[LAK on r2SCAN geometries] amorphous 4:1:1 indium-gallium-zinc oxide, O atom (bonded to 3 In and 1 Ga; 3.62 Å from the defect) at an O vacancy (charge 0; the missing O was bonded to 3 In and 1 Zn; nearest metals In at 1.9 Å, In at 2.2 Å, Zn at 2.5 Å, In at 2.6 Å and Ga at 3.2 Å) (remark: such values missed their lab check; a learned potential made the glass): quadrupole coupling C_Q of ¹⁷O = 2.44 MHz